Within DFT (PBEsol), La₄Br₅Cl(010) surface (space group C2/m, #12) (slab thickness = 6.0 Å) is found to have a theoretical E_gap of 0.0 eV. CdH₂F₄ (space group Fddd, #70) was studied in TPSSh, where its theoretical E_gap equals 6.2 eV.